Calculated properties

At the DFT-PBEsol level, Ba4PdPt3Si4 in R3 shows a V/N of 24.2 Å3/atom.
At the DFT-r2SCAN level, MnNi2Ga4 in R-3m shows a V/N of 13.7 Å3/atom.